First-principles data

Ge2 Nd1 Re2 (Imma) | DFT (r2SCAN) | density: 11.57 g/cm3 | energy above the convex hull of competing phases: -2 meV/atom | DOS at EF: 0.30 per eV per atom
In5 Rb1 S8 (C2/m) | r²SCAN+rVV10 | modulus of rigidity (G): 18 GPa | elastic modulus: 48 GPa
Cu1 Mn1 Rb1 S2 (I-4m2) | DFT (r2SCAN) | incompressibility: 38 GPa
(10-1) Ca2 Nb1 Nd1 O6 surface (Pc) | DFT (r2SCAN) | surface energy: 1.24 J/m2
Cu3 O4 Si1 (I-42m) | r²SCAN+U with the gap of HSE06, with independent particles | extinction coefficient κ of the film at a wavelength of 248 nm: 0.16 | n_film(248 nm): 1.95
Al1 Gd2 Ru3 (P6_3/mmc) | DFT (r2SCAN) | net spin moment: 2.04 μB/atom
Mg2HgTe3 (Cc), (33-1) surface | r²SCAN+rVV10 | surface energy: 0.39 J/m2
Ge1 Si1 Te3 (C2/m) | r²SCAN+rVV10 | modulus of rigidity (G): 13 GPa | elastic modulus: 32 GPa